Computed values

* Sr3LaPt8 [R3m, No. 160]: r²SCAN mean imaginary dielectric constant ε₂ due to interband transitions at wavelengths of 800 to 2500 nm 27
* Ta4GaAl [P4/mcc, No. 124]: r²SCAN mean imaginary dielectric constant ε₂ due to interband transitions at wavelengths of 800 to 2500 nm 28
* Cu2TeBr [P4mm, No. 99]: r2SCAN+rVV10 mean imaginary dielectric constant ε₂ due to interband transitions at wavelengths of 800 to 2500 nm 2.4
* Ba2Se [P-3m1, No. 164]: r2SCAN+rVV10 mean imaginary dielectric constant ε₂ due to interband transitions at wavelengths of 800 to 2500 nm 7.9